cubic MgZr₃N (magnesium zirconium nitride) in Pm-3m, #221 by vdW-DF2 => density of states within about 0.4 eV of the Fermi level 0.583 states/eV per atom